a metal-ferroelectric-metal stack of (111)-oriented Pca2_1 ZrO2 and Ag(111) electrodes at zero bias (sharp-interface monodomain model, 6 cation planes, fcc Ag strained to the film's in-plane cell, cubic fluorite reference for P) was studied in r²SCAN+rVV10 (remark: not checked against measurements; the electrode is strained by up to 6.2%), where its out-of-plane electric field in the film (negative if it opposes the polarization) equals -3.2 MV/cm.
a shorted capacitor of polar (Pca21) Hf0.5Zr0.5O2 (001) on Ti-ended TiN(111) and under W(110) (8 cation planes thick, ordered alloy, rock-salt TiN and bcc W strained to fit the film, abrupt single-domain model, polarization counted from cubic fluorite, polarized toward the top interface) was studied in PBEsol on r²SCAN+rVV10 geometries (remark: not checked against measurements), where its out-of-plane electric field in the film (negative if it opposes the polarization) equals 5.1 MV/cm.
a ferroelectric o-phase (Pca21) Hf0.5Zr0.5O2 (001) layer between two grounded Mo (110) contacts (8 cation planes thick, ordered alloy, bcc Mo strained to fit the film, abrupt single-domain model, polarization counted from cubic fluorite, with 1/2 O removed and 1/2 F added for each outermost cation at its top interface, polarized away from the top interface) was studied in TASK on r²SCAN+rVV10 geometries (remark: not checked against measurements), where its out-of-plane electric field in the film (negative if it opposes the polarization) equals 0.2 MV/cm.
Within TASK on r²SCAN+rVV10 geometries, an MFM capacitor at V = 0 (film: Pca21 ZrO2 (001), both electrodes: TiN (111) with Ti termination) (8 cation planes thick, rock-salt TiN strained to fit the film, abrupt single-domain model, polarization counted from cubic fluorite, with 1 O removed for each outermost cation at its top interface, polarized away from the top interface) (remark: not checked against measurements; a band edge is near the Fermi level in r2SCAN+rVV10, so carriers may spill into the film) is found to have an out-of-plane electric field in the film (negative if it opposes the polarization) of -6.3 MV/cm.
Within RPBE on r²SCAN+rVV10 geometries, an MFM capacitor at V = 0 (film: Pca21 Hf0.5Zr0.5O2 (001), both electrodes: HfN (111) with Hf termination) (ordered alloy, 8 cation layers thick, HfN (NaCl structure) strained to the film's in-plane lattice, single-domain state, abrupt interfaces, polarization zero at cubic fluorite) (remark: not checked against measurements; the electrode is strained by up to 5.3%; the film became distorted at an interface) is found to have an out-of-plane electric field in the film (negative if it opposes the polarization) of -2.8 MV/cm.
a shorted capacitor of polar (Pca21) Hf0.5Zr0.5O2 (111) between Ir(111) electrodes (10 cation planes thick, ordered alloy, fcc Ir strained to fit the film, abrupt single-domain model, polarization counted from cubic fluorite) was studied in RPBE on r²SCAN+rVV10 geometries (remark: not checked against measurements), where its out-of-plane electric field in the film (negative if it opposes the polarization) equals 0.5 MV/cm.
Within LDA on r²SCAN+rVV10 geometries, a ferroelectric o-phase (Pca21) ZrO2 (001) layer between two grounded W (110) contacts (8 cation planes thick, bcc W strained to fit the film, abrupt single-domain model, polarization counted from cubic fluorite, with 1/2 O removed and 1/2 F added for each outermost cation at its top interface, polarized away from the top interface) (remark: not checked against measurements) is found to have an out-of-plane electric field in the film (negative if it opposes the polarization) of 2.7 MV/cm.
t-KNbO3(001) (space group P4mm) between Rh-terminated RhAl(001) electrodes in short circuit (16 cation planes thick, ending in NbO2 below and KO above, CsCl-type RhAl strained to fit the film, abrupt single-domain model, polarized toward the top interface, reached by spontaneous reversal from the opposite polarity) was studied in TASK on r²SCAN+rVV10 geometries (remark: not checked against measurements; the electrode is strained by up to 5.6%; sensitive to the k-mesh; carriers spilled into the film in r2SCAN+rVV10, so barriers and fields reflect a pinned band edge, not the interface), where its out-of-plane electric field in the film (negative if it opposes the polarization) equals -1.1 MV/cm.
a shorted capacitor of wurtzite Zn0.67Mg0.33O (0001) between N-ended VN(111) electrodes (8 cation planes thick, ordered alloy with zigzag chains of the rarer cation, rock-salt VN strained to fit the film, abrupt single-domain model) was studied in RPBE on r²SCAN+rVV10 geometries (remark: not checked against measurements; an electrode reconstructed; a band edge may be pinned at the Fermi level), where its out-of-plane electric field in the film (negative if it opposes the polarization) equals 2.2 MV/cm.
(0001)-oriented wurtzite-type Al0.86B0.14N between Mo-terminated MoN(0001) electrodes at zero bias (t = 8 cation planes, ordered alloy with the scarcer cation in zigzag chains, MoN (NiAs structure) with in-plane lattice set to the film's, uniformly polarized) was studied in RPBE on r²SCAN+rVV10 geometries (remark: not checked against measurements; the electrode is strained by up to 6.4%; an interface reacted), where its out-of-plane electric field in the film (negative if it opposes the polarization) equals 1.1 MV/cm.
Within r²SCAN+rVV10, (001)-oriented tetragonal P4mm PbTiO3 sandwiched between SrO-terminated SrRuO3(001) (bottom) and Pt(001) (top), with the electrodes shorted (slab of 17 cation planes, TiO2-terminated, cubic perovskite SrRuO3 and fcc Pt strained to fit the film, sharp single-domain model, P directed toward the bottom interface) (remark: not checked against measurements; carriers spilled into the film in r2SCAN+rVV10, so barriers and fields reflect a pinned band edge, not the interface) is found to have an out-of-plane electric field in the film (negative if it opposes the polarization) of -3.3 MV/cm.
the Ni(001)/wz-AlN(0001)/Ni(001) heterostructure under short-circuit conditions (8-cation-layer film, fcc Ni electrodes strained to the film's lattice, monodomain, sharp interfaces) was studied in RPBE on r²SCAN+rVV10 geometries (remark: not checked against measurements; the electrode is strained by up to 5.8%), where its out-of-plane electric field in the film (negative if it opposes the polarization) equals 0.7 MV/cm.
a shorted capacitor of polar (Pca21) HfO2 (111) between Ru(0001) electrodes (8 cation planes thick, hcp Ru strained to fit the film, abrupt single-domain model, polarization counted from cubic fluorite) was studied in PBEsol on r²SCAN+rVV10 geometries (remark: not checked against measurements), where its out-of-plane electric field in the film (negative if it opposes the polarization) equals 1.1 MV/cm.